Computed values

We ran MACE-MPA-0 (machine-learned potential) on GdOs2Si2 in I4/mmm and found that its maximum zone-centre phonon frequency ω_max of the modelled cell is 378.1 1/cm.
We ran r2SCAN meta-GGA on InHOS in P2_1/m and found that its maximum zone-centre phonon frequency ω_max of the modelled cell is 3433 1/cm.